DFT results

a free-standing (112) film of 8 cation layers cut from tetragonal (P42/nmc) HfO2, indexed on a 3.6 × 3.6 × 5.2 Å cell, with 3 × (O replaced by 2 F) on each face per 36 Å² cell | r2SCAN+rVV10 (remark: not checked against measurements; the film left that phase as it relaxed, and what it became depends on the search) | excess energy per surface area (mean of both faces, relative to the crystal and free HF and H2O at 0 K) -1.183 J/m² | energy relative to the bulk monoclinic (P21/c) phase and free HF and H2O at 0 K -208.0 meV per cation | energy change from the bare film (per O replaced by 2 F, taking up HF and giving off H2O, negative if favorable) -2.475 eV | magnitude of the difference between its faces' vacuum levels 0.01 eV
a free-standing (111) film of 5 cation layers cut from polar orthorhombic (Pca21) Hf0.5Zr0.5O2, polar axis c, Hf and Zr in alternate planes, with 3 H2O taken up on each face per 45 Å² cell | r2SCAN on r2SCAN+rVV10 geometries (remark: not checked against measurements; includes the effect of the field from its faces' net charge) | excess energy per surface area (mean of both faces, relative to the crystal and free H2O at 0 K) 0.049 J/m² | energy relative to the bulk monoclinic (P21/c) phase and free H2O at 0 K 68.4 meV per cation
free-standing wurtzite (P6_3mc) GaN(0001) slab with 3 cation layers, bare, faces named by its polarization as cut | HSE06 on r2SCAN+rVV10 geometries (remark: not checked against measurements; the film left that phase as it relaxed, and what it became depends on the search) | excess energy per surface area (mean of both faces, relative to the crystal) 1.741 J/m² | energy relative to the bulk wurtzite (P63mc) phase 636.2 meV per cation | vacuum level at the polarization's positive face minus that at its negative face 0.00 eV
free-standing cubic (P-43m) ZrO2(111) slab with 5 cation layers, H2O uptake: 2 per 45 Å² per face | r2SCAN on r2SCAN+rVV10 geometries (remark: not checked against measurements; the film left that phase as it relaxed, and what it became depends on the search) | excess energy per surface area (mean of both faces, relative to the crystal and free H2O at 0 K) 0.179 J/m² | energy relative to the bulk monoclinic (P21/c) phase and free H2O at 0 K 162.7 meV per cation
free-standing wurtzite (P6_3mc) AlN(0001) slab with 2 cation layers, 2×2 cell, with 3 × (OH⁻ added on the positive face and H⁺ added on the negative face) per 33 Å² cell, faces named by its polarization as cut | PBEsol on r2SCAN+rVV10 geometries (remark: not checked against measurements; the film left that phase as it relaxed, and what it became depends on the search; the phase may yet survive in DFT) | excess energy per surface area (mean of both faces, relative to the crystal and free H2O at 0 K) -0.205 J/m² | energy relative to the bulk wurtzite (P63mc) phase and free H2O at 0 K -106.6 meV per cation